Calculated properties

Q: What does r2SCAN give for a Ga atom (bonded to 4 O; 3.29 Å from the defect) at an O vacancy (charge 0; the missing O was bonded to 1 In and 2 Zn; nearest metals In at 1.7 Å, Zn at 1.7 Å, Zn at 2.9 Å, Ga at 3.1 Å and Ga at 3.3 Å) in amorphous InGaZnO4 of low density (5.24 g/cm³) (remark: not checked against measurements; a learned potential made the glass; with the core hole its sign may differ)?
A: The initial-state Ga 1s core-level binding energy shift relative to the Ga average in the defect-free film is -0.20 eV and the initial-state Ga 1s core-level shift (CLS) from the same atom's binding energy in the pristine structure is 0.15 eV.